Computed values

DD-PBE0 on HSE06 geometries run on cubic Y2O3, Zn(Y) defect, charge 0, spin 1/2, on the Y site with 6 O at a mean 2.28 Å, about C1 symmetry, nucleus: Y with 6 O at 2.22 to 2.33 Å, 2.33 Å from the atom with the most spin (remark: a lower, rearranged state exists; the isotropic part lacks core polarization) finished: ⁸⁹Y isotropic hyperfine coupling constant = 6.23 MHz, axial component b of the ⁸⁹Y hyperfine tensor (where A∥ = a + 2b) = -0.13 MHz